Calculated properties

r²SCAN run on MgS (R3m) finished: calculated Eg (direct) = 4.15 eV
r²SCAN run on monoclinic CeHo3S6 (P21/m) (remark: 4f levels left out) finished: calculated Eg (direct) = 0.46 eV
r²SCAN run on tetragonal aluminum phosphate (I-4) finished: calculated Eg (direct) = 6.49 eV
r²SCAN run on hexagonal Sr4Nb2O9 (P63/m) finished: calculated Eg (direct) = 4.41 eV
r2SCAN+U+rVV10 run on MnSb2F12 (P-1) finished: calculated Eg (direct) = 3.50 eV, calculated band gap with SOC = 3.50 eV
r²SCAN run on orthorhombic CdGeAsP (I212121) finished: calculated Eg (direct) = 0.67 eV
r2SCAN+U+rVV10 run on monoclinic VN2F4 (P2/m) finished: calculated Eg (direct) = 2.23 eV
r2SCAN+U+rVV10 run on monoclinic CsFeI3 (C2/c) finished: calculated Eg (direct) = 2.64 eV, calculated band gap with SOC = 2.33 eV
r²SCAN run on CsBe2F5 (P4132) finished: calculated Eg (direct) = 8.24 eV
r²SCAN run on orthorhombic KGeON (Pca21) finished: calculated Eg (direct) = 3.48 eV
r²SCAN run on Na2CN2 (C2/m) finished: calculated Eg (direct) = 3.94 eV
r²SCAN run on rhombohedral Mg3MoO6 (R-3) finished: calculated Eg (direct) = 2.92 eV